Formula, System, Method, Remark, "Mg 2p3/2 binding energy (referenced to the vacuum level of the adsorbate-free surface, calibrated to one measured line) [eV]"
bare MgO(100), "surface Mg atom (bonded to 5 O; 2.2 Å below the adsorbate-free surface's top heavy atom) beside reacted NF3 (split into FN (on Mg and O) and 2 × F (on Mg)), coverage 0.71 per nm²", r2SCAN ΔSCF on r2SCAN+rVV10 geometries, "its lab check passed, but had no case like this; its calibration, in a metal, may not carry over; other products may be lower", 53.64